First-principles data

r2SCAN meta-GGA run on Li₂CaZrF₈ (space group I4̄) finished: m_h* (ab plane) = 21 m_e, m_h* (∥ c) = 4.9 m_e
r²SCAN+rVV10 shifted to the HSE06 gap run on ZnSnSbAs (space group R3m) finished: ordinary-ray index of refraction at a wavelength of 589 nm = 3.77, n_c(589 nm) = 4.81
r²SCAN+U run on RaCeBr4 (space group C2/c) finished: maximum integrated spin magnetization within an atomic sphere = 1.35 μB
r2SCAN meta-GGA run on TlBa2CuO5 (space group P4/mmm) finished: Tl 6s PDOS at E_F (states/eV/Tl atom) = 0.005, Tl 6p PDOS at E_F (states/eV/Tl atom) = 0.021, Ba 5d PDOS at E_F (states/eV/Ba atom) = 0.018, Cu 3d PDOS at E_F (states/eV/Cu atom) = 0.36, O 2p PDOS at E_F (states/eV/O atom) = 0.56